DFT results

Within r2SCAN, V2Rh3Ir3 (Amm2) is found to have an electrons per atom (filled shells, V 3d) of 3.8, a band centre from the Fermi level (filled shells, V 3d) of -2.35 eV, an electrons per atom (filled shells, Rh 4d) of 8.2, a band centre from the Fermi level (filled shells, Rh 4d) of -3.31 eV, an electrons per atom (filled shells, Ir 5d) of 7.8 and a band centre from the Fermi level (filled shells, Ir 5d) of -3.75 eV.
Within r²SCAN+rVV10, PtPS4 (P-1) is found to have an electrons per atom (filled shells, Pt 5d) of 8.5, a band centre from the Fermi level (filled shells, Pt 5d) of -2.69 eV, an electrons per atom (filled shells, P 3p) of 2.8, an electrons per atom (filled shells, S 3p) of 4.4 and a band centre from the Fermi level (filled shells, S 3p) of -3.11 eV.
Within r2SCAN, Na2Tl2MnO6 (C2/m) is found to have an electrons per atom (filled shells, Tl 6s) of 0.8, a band centre from the valence band top (filled shells, Tl 6s) of -5.23 eV, an electrons per atom (filled shells, Tl 6p) of 0.7, a band centre from the valence band top (filled shells, Tl 6p) of -3.03 eV, an electrons per atom (filled shells, Mn 3d) of 4.8 and a band centre from the valence band top (filled shells, Mn 3d) of -2.95 eV.
Cu11Ga9 (C2/m) was studied in r2SCAN, where its electrons per atom (filled shells, Cu 3d) equals 9.7, its band centre from the Fermi level (filled shells, Cu 3d) equals -3.76 eV, its electrons per atom (filled shells, Ga 4s) equals 1.2, its band centre from the Fermi level (filled shells, Ga 4s) equals -6.81 eV, its electrons per atom (filled shells, Ga 4p) equals 2.4 and its band centre from the Fermi level (filled shells, Ga 4p) equals -4.02 eV.
Within r²SCAN+rVV10, In2Ge3Br8 (C2/m) is found to have an electrons per atom (filled shells, Br 4p) of 5.3 and a band centre from the valence band top (filled shells, Br 4p) of -2.95 eV.
TiAgIn2 (P4/mmm) was studied in r2SCAN, where its electrons per atom (filled shells, Ti 3d) equals 3.0, its band centre from the Fermi level (filled shells, Ti 3d) equals -1.21 eV, its electrons per atom (filled shells, Ag 4d) equals 9.7, its band centre from the Fermi level (filled shells, Ag 4d) equals -5.25 eV, its electrons per atom (filled shells, In 5s) equals 1.2 and its band centre from the Fermi level (filled shells, In 5s) equals -5.99 eV.
HfZr3Sb4 (P3m1) was studied in r2SCAN, where its electrons per atom (filled shells, Hf 5d) equals 3.1, its band centre from the Fermi level (filled shells, Hf 5d) equals -2.88 eV, its electrons per atom (filled shells, Zr 4d) equals 3.2, its band centre from the Fermi level (filled shells, Zr 4d) equals -2.60 eV, its electrons per atom (filled shells, Sb 5s) equals 1.5 and its band centre from the Fermi level (filled shells, Sb 5s) equals -10.20 eV.
Within r²SCAN+U, CsTlNpF6 (P312) is found to have an electrons per atom (filled shells, Cs 5p) of 6.0, a band centre from the valence band top (filled shells, Cs 5p) of -6.71 eV, an electrons per atom (filled shells, Tl 6s) of 1.9, a band centre from the valence band top (filled shells, Tl 6s) of -2.95 eV, an electrons per atom (filled shells, Tl 6p) of 0.3 and a band centre from the valence band top (filled shells, Tl 6p) of -3.98 eV.
Mg2IrSi2 (C2/m) was studied in r2SCAN, where its electrons per atom (filled shells, Ir 5d) equals 8.3, its band centre from the Fermi level (filled shells, Ir 5d) equals -3.61 eV, its electrons per atom (filled shells, Si 3p) equals 3.4 and its band centre from the Fermi level (filled shells, Si 3p) equals -3.86 eV.
Within r2SCAN, Ga4Al2Sn (P-1) is found to have an electrons per atom (filled shells, Ga 4s) of 1.2, a band centre from the Fermi level (filled shells, Ga 4s) of -5.70 eV, an electrons per atom (filled shells, Ga 4p) of 2.0, a band centre from the Fermi level (filled shells, Ga 4p) of -4.08 eV, an electrons per atom (filled shells, Al 3p) of 1.9 and a band centre from the Fermi level (filled shells, Al 3p) of -4.84 eV.
Within r2SCAN, Hf2InB2 (Cmmm) is found to have an electrons per atom (filled shells, Hf 5d) of 3.0, a band centre from the Fermi level (filled shells, Hf 5d) of -3.04 eV, an electrons per atom (filled shells, In 5s) of 1.0, a band centre from the Fermi level (filled shells, In 5s) of -6.68 eV, an electrons per atom (filled shells, In 5p) of 2.2 and a band centre from the Fermi level (filled shells, In 5p) of -3.33 eV.
Within r2SCAN, La2PdO2 (I4/mmm) is found to have an electrons per atom (filled shells, La 5d) of 1.3, a band centre from the valence band top (filled shells, La 5d) of -3.81 eV, an electrons per atom (filled shells, La 4f) of 0.2, a band centre from the valence band top (filled shells, La 4f) of -3.28 eV, an electrons per atom (filled shells, Pd 4d) of 9.5 and a band centre from the valence band top (filled shells, Pd 4d) of -1.83 eV.
Within r2SCAN, Sr2ZnSnO5 (Cmc21) is found to have an electrons per atom (filled shells, O 2p) of 5.2 and a band centre from the valence band top (filled shells, O 2p) of -1.93 eV.
KNaCaMg5Si8O22F2 (C2) was studied in r2SCAN, where its electrons per atom (filled shells, F 2p) equals 5.8 and its band centre from the valence band top (filled shells, F 2p) equals -3.58 eV.
Within r2SCAN, FeGeAsO (Pmc21) is found to have an electrons per atom (filled shells, As 4s) of 1.7, a band centre from the Fermi level (filled shells, As 4s) of -10.88 eV, an electrons per atom (filled shells, As 4p) of 3.7, a band centre from the Fermi level (filled shells, As 4p) of -2.96 eV, an electrons per atom (filled shells, O 2p) of 5.0 and a band centre from the Fermi level (filled shells, O 2p) of -5.25 eV.
Within r2SCAN, Tl2GeF4 (Fmm2) is found to have an electrons per atom (filled shells, Ge 4p) of 1.1, a band centre from the valence band top (filled shells, Ge 4p) of -3.41 eV, an electrons per atom (filled shells, F 2p) of 5.6 and a band centre from the valence band top (filled shells, F 2p) of -3.83 eV.
V5WCr6 (Cmmm) was studied in r2SCAN, where its electrons per atom (filled shells, V 3d) equals 3.9, its band centre from the Fermi level (filled shells, V 3d) equals -1.57 eV, its electrons per atom (filled shells, W 5d) equals 5.0, its band centre from the Fermi level (filled shells, W 5d) equals -2.57 eV, its electrons per atom (filled shells, Cr 3d) equals 5.2 and its band centre from the Fermi level (filled shells, Cr 3d) equals -1.64 eV.
Sr2Cu2Ga3 (C2/m) was studied in r2SCAN, where its electrons per atom (filled shells, Cu 3d) equals 9.8, its band centre from the Fermi level (filled shells, Cu 3d) equals -3.19 eV, its electrons per atom (filled shells, Ga 4s) equals 1.3, its band centre from the Fermi level (filled shells, Ga 4s) equals -6.52 eV, its electrons per atom (filled shells, Ga 4p) equals 2.8 and its band centre from the Fermi level (filled shells, Ga 4p) equals -2.55 eV.
BaSn2S3 (Pm) was studied in r²SCAN+rVV10, where its electrons per atom (filled shells, Ba 5p) equals 6.0, its band centre from the valence band top (filled shells, Ba 5p) equals -12.82 eV, its electrons per atom (filled shells, Sn 5s) equals 1.8, its band centre from the valence band top (filled shells, Sn 5s) equals -5.89 eV, its electrons per atom (filled shells, Sn 5p) equals 1.9 and its electrons per atom (filled shells, S 3p) equals 4.9.
Within r²SCAN+rVV10, Ba2GeSbSe5 (Cmc21) is found to have an electrons per atom (filled shells, Ba 5p) of 6.0, a band centre from the Fermi level (filled shells, Ba 5p) of -13.69 eV, an electrons per atom (filled shells, Ge 4s) of 1.5, a band centre from the Fermi level (filled shells, Ge 4s) of -9.00 eV, an electrons per atom (filled shells, Ge 4p) of 2.2 and an electrons per atom (filled shells, Sb 5s) of 1.9.
Y5Ni (C2/m) was studied in r2SCAN, where its electrons per atom (filled shells, Y 4d) equals 2.1, its band centre from the Fermi level (filled shells, Y 4d) equals -1.23 eV, its electrons per atom (filled shells, Ni 3d) equals 8.8 and its band centre from the Fermi level (filled shells, Ni 3d) equals -2.00 eV.
MgV4O10 (P-1) was studied in r²SCAN+U, where its electrons per atom (filled shells, V 3d) equals 2.9, its band centre from the valence band top (filled shells, V 3d) equals -4.18 eV, its electrons per atom (filled shells, O 2p) equals 4.8 and its band centre from the valence band top (filled shells, O 2p) equals -3.82 eV.
Within r²SCAN+rVV10, Tl3RuCl7 (Cm) is found to have an electrons per atom (filled shells, Tl 6s) of 1.9, a band centre from the valence band top (filled shells, Tl 6s) of -3.66 eV, an electrons per atom (filled shells, Tl 6p) of 0.8, an electrons per atom (filled shells, Ru 4d) of 6.3, a band centre from the valence band top (filled shells, Ru 4d) of -3.21 eV and an electrons per atom (filled shells, Cl 3p) of 5.3.
Within r²SCAN+rVV10, AlGeTe (R-3m) is found to have an electrons per atom (filled shells, Al 3p) of 1.8, an electrons per atom (filled shells, Ge 4s) of 1.3, a band centre from the valence band top (filled shells, Ge 4s) of -8.92 eV, an electrons per atom (filled shells, Ge 4p) of 2.8, a band centre from the valence band top (filled shells, Ge 4p) of -3.13 eV and an electrons per atom (filled shells, Te 5s) of 1.7.